First-principles data

[r2SCAN+rVV10] BiInSn₃ [P2₁/m]: density of states at the Fermi level with spin-orbit coupling = 0.47 per eV per atom
[DFT (r2SCAN)] Ca₂CuIr₂ [Immm]: density of states at the Fermi level with spin-orbit coupling = 0.37 per eV per atom, atomization energy per atom with SOC = 4.57 eV atom⁻¹
[DFT (r2SCAN)] Pt₆Sc₅Ti [Immm]: density of states at the Fermi level with spin-orbit coupling = 0.66 per eV per atom, atomization energy per atom with SOC = 5.83 eV atom⁻¹
[DFT (r2SCAN)] AuFe₂Pd₆ [C2/m]: density of states at the Fermi level with spin-orbit coupling = 0.64 per eV per atom